First-principles data

According to PBEsol on HSE06 geometries, Ga on Zr's site next to Ga on Zr's site in monoclinic ZrO2 (P21/c) (charge -1, spin 1/2, about C1 symmetry, nucleus: Ga with 4 O at 1.91 to 1.94 Å, part of the defect, 2.61 Å from the atom with the most spin) (remark: this charge is never the stable one; the isotropic part lacks core polarization) has an isotropic hf interaction constant a of ⁶⁹Ga of -37.6 MHz and an axial hyperfine coupling constant b of ⁶⁹Ga (with A∥ = a + 2b) of -0.58 MHz.
According to rev-vdW-DF2, the reaction Ir(EtCp)(chd)(g) + 39/4 O2(g) → Ir(s) + C6H6(g) + 7 CO2(g) + 11/2 H2O(g) (chd: 1,3-cyclohexadiene) (remark: this method missed its lab check, putting depositions too far uphill) has an electronic reaction energy ΔE_r of -41.24 eV, a ΔG at 200 °C with each gas at 1 bar of -42.82 eV, a ΔG at 300 °C with each gas at 1 bar of -43.19 eV and a ΔG at 400 °C with each gas at 1 bar of -43.56 eV.
According to LAK on r2SCAN geometries, an O atom (bonded to 3 In; 3.08 Å from the defect) at an O vacancy holding one H (charge -1; as H on metal; the missing O was bonded to 4 In; nearest metals In at 1.7 Å, In at 1.9 Å, In at 2.6 Å, In at 2.6 Å and In at 4.0 Å) in non-crystalline In–Ga–Zn oxide with [In]:[Ga]:[Zn] = 10:1:1 (remark: such values missed their lab check; a learned potential made the glass; it may ionize in a larger cell; metals trap two of the electrons, and in HSE06 such forms are almost never as stable as charge +1) has a ¹⁷O quadrupolar coupling constant C_Q of 2.96 MHz.
According to HISS, Au on Ga's site in β-Ga2O3 (C2/m) (on the Ga site with 6 O neighbours at a mean 2.00 Å, net spin 0 μB at charge +2 and 1 μB at charge +1) (remark: such barriers missed their lab check, and real ones can be far lower) has a Marcus barrier height for electron trapping at the defect with charge +2 of 0.75 eV.
According to r2SCAN+rVV10, tetragonal (P42/nmc) HfO2 with S on 3.12% of the anion sites (stress-free, Hf32O62S2 cell) (remark: not checked against measurements; the tetragonal cell is distorted, and is tetragonal only on average) has an arithmetic mean of the Voigt and Reuss bulk moduli of 219 GPa and a Hill average of the shear modulus, μ_H of 83 GPa.
At the DFT-r2SCAN level, a Ga atom (bonded to 4 O; 3.61 Å from the defect) at an O vacancy holding two H (charge +2; as one H on metal and a hydroxyl; the missing O was bonded to 1 In, 1 Ga and 1 Zn; nearest metals Zn at 1.9 Å, Ga at 2.1 Å, In at 2.9 Å, Ga at 3.3 Å and Ga at 3.3 Å) in non-crystalline In–Ga–Zn oxide with [In]:[Ga]:[Zn] = 1:2:1 (remark: not checked against measurements; a learned potential made the glass; without the cell's charged background, about 0.2 eV higher per unit of positive charge; with the core hole its sign may differ) shows an initial-state gallium 1s core-electron binding energy minus its mean value in the film without defects of -0.01 eV and a Ga 1s binding energy shift without final-state effects, relative to the same atom in the absence of the defect of 0.06 eV.
At the DFT-r2SCAN level, an O vacancy holding two H (charge +2) in non-crystalline In–Ga–Zn oxide with [In]:[Ga]:[Zn] = 2:3:1 (remark: not checked against measurements; a learned potential made the glass; without the cell's charged background, about 0.2 eV higher per unit of positive charge; with the core hole its sign may differ; some sites include a lasting rearrangement of the glass) shows an initial-state O 1s ⟨E_B(with defect) − E_B(without defect)⟩ over the same non-OH O atoms within 4 Å of the defect (average of 8 sites) of 0.20 eV, an initial-state ΔE_B(O 1s) (mean for non-hydroxyl O within 4 Å of the defect, referenced to the same atoms in the defect-free cell, lowest of 8 sites) of 0.02 eV and an initial-state O 1s ⟨E_B(with defect) − E_B(without defect)⟩ over the same non-OH O atoms within 4 Å of the defect (maximum of 8 sites) of 0.28 eV.
At the rev-vdW-DF2 level, an ordered monolayer of the sulfonic acid C6H6O3S (R-SO3H → RSO3* + ½ H2, R = phenyl) on bare Rh(111) surface (remark: this kind of calculation missed its lab check) shows a grafting density σ with minimum energy per molecule (σ = 3.22, 4.02 or 4.6) of 4.02 molecules/nm².
According to DFT-r2SCAN, oxygen-site nitrogen (N_O) in hafnon (HfSiO4) (net spin 0 μB at charge +5 and 1 μB at charge +4, in a metastable form at charge +4) (remark: it has rearranged away from the named sites; the same atoms are lower as another defect; an unsure charge correction; this method missed its lab check) has a (5+/4+) CTL above the VBM of 1.33 eV and a (5+/4+) CTL below the CBM of 4.67 eV.
At the DFT-HSE06 level, molybdenum-site cerium (Ce_Mo) in 2H-MoTe2 (remark: not checked against measurements) shows a ZPL position for hole capture by a center of charge -2 of 0.63 eV, an E_rel (h⁺ capture at q = -2) of 0.08 eV, a photoluminescence peak energy for radiative recombination of a valence-band hole with the defect in charge state -2 of 0.54 eV and a free-to-bound emission linewidth at 300 K (hole capture in charge state -2) of 0.15 eV.
At the ωB97M-V//ωB97X-D3(BJ) level, Sc(N(CH3)2)3 + O → Sc(CH3NCH2)(N(CH3)2)2 + OH in the gas phase (remark: this method missed its lab check on transition metals' reaction enthalpies) shows a 298 K reaction enthalpy of -90.3 kJ/mol, a molar Gibbs energy change on reaction at 100 °C and a pressure of 1 bar of -104.0 kJ/mol, a molar Gibbs energy change on reaction at 200 °C and a pressure of 1 bar of -107.8 kJ/mol, a molar Gibbs energy change on reaction at 300 °C and a pressure of 1 bar of -111.7 kJ/mol and a molar Gibbs energy change on reaction at 400 °C and a pressure of 1 bar of -115.7 kJ/mol.
According to binary-encounter-Bethe (BEB) theory on G0W0 levels//ωB97X-D3(BJ), gaseous Ru(dmae) (name: (2-dimethylaminoethoxo)ruthenium) (remark: not checked against measurements; a ground state's spin is unsure) has a Maxwellian-averaged ionization rate coefficient at an electron temperature of 2 eV of 3.9e-15 m³/s, a Maxwellian-averaged ionization rate coefficient at an electron temperature of 3 eV of 1.6e-14 m³/s, a Maxwellian-averaged ionization rate coefficient at an electron temperature of 5 eV of 6.2e-14 m³/s and a Maxwellian-averaged ionization rate coefficient at an electron temperature of 10 eV of 2.3e-13 m³/s.
According to HSE06-D3(BJ)//r2SCAN+rVV10, the etch step *Al + *NH2 + HCl(g) → *Al-Cl + NH3(g) (HCl turning NH2 into NH3; once the site has reacted with 1 HCl) on (OH + H)/AlN(10-10) (1 OH per top Al site, 1 H per top N site) (0.93 nm² cell) (remark: not checked against measurements; a better way to the gas may need less; includes a rearrangement after desorption; includes the relief of any strain from the step before; other bonds change too; the surface is metastable, as it has a lower form) has a desorption energy E_des of the volatile product of 0.20 eV.
According to r2SCAN molecular dynamics, one impact of a neutral 15 eV Ar atom on Mo(110), with half a layer of O in threefold hollows (2×1) (incident along the normal, aimed at a point 0.1 Å from the highest Mo atom, on a line that passes 1.77 Å from O 1.1 Å above the top and 1.78 Å from O 1.1 Å above the top, slab at 0 K, depths below the host's highest atom, negative above it) (remark: one trajectory, not a mean) has a net potential-energy increase ΔE_p after 334.5 fs of 4.80 eV.
At the DFT-HSE06 level, nitrogen-site oxygen adjacent to nitrogen on the boron site (O_N–N_B) in h-BN (P6_3/mmc) (at the measured lattice, charge 0, spin 1/2, about Cs symmetry, nucleus: B with 3 N at 1.44 to 1.45 Å, 3.12 Å from the atom with the most spin, mean of 2 alike) (remark: in a test radical the isotropic part was over 25% off the all-electron value) shows an isotropic ¹¹B hyperfine coupling constant of -0.08 MHz and a dipolar hyperfine coupling T of ¹¹B (A∥ = a_iso + 2T) of 0.70 MHz.
At the DFT-HSE06 level, substitutional selenium adjacent to substitutional platinum (Se_Si–Pt_Si) in Si (charge +1, spin 1/2, about C1 symmetry, nucleus: Se with 3 Si at 2.43 Å and 1 Pt at 2.52 Å, part of the defect, 2.52 Å from the atom with the most spin) (remark: sensitive to the k-mesh) shows a ∫(ρ↑ − ρ↓) dV over the atom's Voronoi cell of 0.017 electrons, a site-projected net spin of s character (PAW sphere) of -0.001 electrons, a PAW-sphere p spin population of the atom of -0.006 electrons and a d-projected spin magnetization within the atom's PAW sphere of 0.005 electrons.
At the r2SCAN with semicore states level, a Zn atom (bonded to 4 O at 1.90 to 2.05 Å) in non-crystalline In–Ga–Zn oxide with [In]:[Ga]:[Zn] = 2:1:3 (defect-free, quenched sample 6) (remark: such values missed their lab check; a learned potential made the glass) shows a ⁶⁷Zn C_Q of -22.0 MHz.
At the LC-ωPBE-D3(BJ)/SMD//B3LYP-D4 level, Si–O bond cleavage in Si(OH)3-OGa(OH)2(H2O) (gallium silicate cluster model) by HF2⁻ in aqueous solution (3 further explicit waters, etchant at 1 mol/L, associative path) (remark: this method missed its lab check; the metal has fewer neighbors than in many solids, so may react far more easily than its film; the metal may hold too few waters; forms with a further bridge, which can be much lower, were left out) shows a ΔG‡(25 °C, largest rise from reactants or any earlier minimum) of 42.2 kJ/mol and a log10 of the pseudo-first-order Eyring rate constant per bond in s⁻¹ at 25 °C and 1 mol/L etchant of 5.4.
At the LAK on r2SCAN geometries level, a Ga atom (bonded to 4 O at 1.83 to 1.87 Å) (the 3rd highest in coupling of 3 such) in amorphous Ga-Zn-O with Ga:Zn = 5:1 (defect-free, quenched sample 7) (remark: such values missed their lab check; a learned potential made the glass) shows a nuclear quadrupole coupling constant C_Q of ⁷¹Ga of -11.1 MHz.
At the TASK on r2SCAN geometries level, α-Ga2O3 (R-3c) with Nb on 3.12% of the Ga sites (1.3×10²¹ cm⁻³) (periodic array of neutral dopants, at the undoped r2SCAN lattice, no spin-orbit coupling) (remark: not checked against measurements) shows a centre energy of the second-lowest minority-spin Nb d band in the conduction band relative to E_v of 7.33 eV, a lower edge of the second-lowest minority-spin Nb d band in the conduction band relative to the VBM of 7.20 eV, an upper edge of the second-lowest spin-minority Nb d level lying in the CB, above E_VBM of 7.42 eV, a filling of the second-lowest minority-channel Nb d resonance in the conduction band of 0.0 % and a percentage of the second-lowest minority-spin Nb d level in the conduction band localized on Nb of 64 %.
According to optB88-vdW//rev-vdW-DF2, the reaction Ru(acac)2(CO)2* → Ru(CH3C(O)CC(CH3)O)(acac)(CO)2* + H* on Al-terminated RuAl(100) precovered with 11.2 H per nm² (1.61 nm² cell, acac: acetylacetonate) (remark: the same calculation in rev-vdW-DF2 missed its lab check on clean surfaces' barriers; the barrier may be far too high, as the path may not begin at the reactant's lowest pose) has an intrinsic activation energy of the surface step, from the adsorbed reactant of 2.16 eV and a difference in gas-referenced transition-state energy between the covered and clean surfaces (covered − clean) of 0.06 eV.
At the HSE06 on r2SCAN geometries level, an O atom (bonded to 3 In and 1 Zn; 2.62 Å from the defect) at interstitial H (charge -1; as H on metal; nearest metals Zn at 1.6 Å, In at 1.9 Å, Zn at 2.2 Å, In at 3.2 Å and In at 3.2 Å) in amorphous In-Zn-O with In:Zn = 1:1 (remark: such values missed their lab check; a learned potential made the glass; usually not the lowest form at this charge) shows a ¹⁷O quadrupolar coupling constant C_Q of 2.67 MHz.
At the B2GP-PLYP-D3(BJ)//ωB97X-D3(BJ) level, the gas-phase dissociation TeH(NiPr2) → Te(NiPr2) + H (remark: not checked against measurements) shows a bond cleavage energy at 0 K of 2.31 eV.
At the DFT-r2SCAN level, a Zn atom (bonded to 4 O; 3.46 Å from the defect) at an O vacancy (charge +2; the missing O was bonded to 4 Zn; nearest metals Zn at 2.1 Å, Zn at 2.4 Å, Zn at 2.5 Å, Zn at 3.1 Å and Zn at 3.2 Å) in amorphous In-Zn oxide (In:Zn = 1:5) (remark: such values missed their lab check; a learned potential made the glass; includes a lasting rearrangement of the glass) shows a ⁶⁷Zn C_Q of 23.0 MHz and an electric field gradient asymmetry parameter of 0.54.